Q: What does vdW-DF2 give for dicobalt hexacarbonyl tert-butylacetylene adsorbed on bare Cu(111) (coverage 0.67 per nm², intact) (remark: partly dissociated, with a bond stretched by over 18%)?
A: The shortest bond from adsorbate C to surface Cu is 2.02 Å.